rhombohedral AlCoLa₂O₆ [R3̄], without spin polarization / r2SCAN+U / calculated direct gap Eg^dir 2.67 eV
tetragonal Pd₂BaP₄ [I4/mmm] / PBEsol with the coupling to phonons / Sommerfeld coefficient 5.44 mJ/(mol K²)
monoclinic Sc₂CaSe₄ [P2/m] / r2SCAN+rVV10 / calculated density 4.22 g cm⁻³ / energy relative to competing phases 13 meV atom⁻¹ / cohesive energy per atom 5.13 eV atom⁻¹
PdTe2 [P-3m1] / DFT (PBEsol) / formation energy -0.37 eV atom⁻¹ [experiment: formation enthalpy = -75.75 kJ/mol (298.15 K, solution calorimetry)]
cubic GaPtIrLi [F4̄3m] / DFT (PBEsol) / net magnetization 0.00 μB/atom
rhombohedral PbBaF₆ [R3̄] / r2SCAN+rVV10 / net magnetization 0.00 μB/atom
orthorhombic Cu₂K₄Te₅ [Imm2] / r2SCAN meta-GGA / formation energy -0.76 eV atom⁻¹
cubic BaSbO₃ [Fm3̄m] / r2SCAN meta-GGA / net magnetization 0.00 μB/atom
rhombohedral CuRuLa₂I [R3m] / r2SCAN meta-GGA / mean atomic volume 27.9 Å3/atom
TlAlSe2 [I4/mcm] / HSE06 hybrid DFT / mean atomic volume 26.8 Å3/atom
tetragonal CsBr₂F [P4/mmm] / r2SCAN+rVV10 / calculated direct gap Eg^dir 2.18 eV
hexagonal Ag₂O / r2SCAN meta-GGA / formation energy -0.05 eV atom⁻¹ [experiment: Ag2O (Pn-3m): formation enthalpy = -31.05 kJ/mol (298.15 K)]